Computed values

bare (001) surface of C54-TiSi<sub>2</sub>, surface Ti atom (bonded to 8 Si, and to C of the adsorbate; level with the adsorbate-free surface's top heavy atom) beside intact adsorbed pyridine, adsorbed at a surface density of 0.64 × 10¹⁴ per cm² by PBEsol ΔSCF on r2SCAN+rVV10 geometries (remark: its lab check passed, but had no case like this; the thin slab distorts; the surface is metastable, as it has a lower form) -> Ti 2p3/2 BE shift from the substrate signal 0.47 eV
bare (100) face of TiN, surface Ti atom (bonded to 5 N, and to N of the adsorbate; 0.1 Å below the adsorbate-free surface's top heavy atom) beside intact adsorbed NEt3, adsorbed at a surface density of 0.86 × 10¹⁴ per cm² by PBEsol ΔSCF on r2SCAN+rVV10 geometries (remark: its lab check passed, but had no case like this) -> Ti 2p3/2 BE shift from the substrate signal 0.15 eV
clean anatase-TiO<sub>2</sub>(101) slab, surface Ti atom (bonded to 5 O, and to Cl of the adsorbate; 0.7 Å below the adsorbate-free surface's top heavy atom; one of 2 alike) beside reacted MoOCl4 (split into Cl3MoO (on O and Ti) and Cl (on Ti)), adsorbed at a surface density of 0.86 × 10¹⁴ per cm² by r2SCAN ΔSCF on r2SCAN+rVV10 geometries (remark: its lab check passed, but had no case like this; other products may be lower; less sure for a transition metal in a compound) -> Ti 2p3/2 BE shift from the substrate signal -0.18 eV, initial-state component of the Ti 2p3/2 binding energy shift with respect to the substrate line -0.29 eV, final-state term of ΔE<sub>B</sub>(Ti 2p3/2) relative to the substrate peak 0.11 eV